MS0 predicts that C_S^{×} (site 2 of 2) in rhombohedral Y8CSe3S4 (R-3m) (32-atom supercell, referenced to the pure elements) (remark: doubtful: it includes the strain energy of another functional's geometry) has a formation enthalpy of 2.46 eV.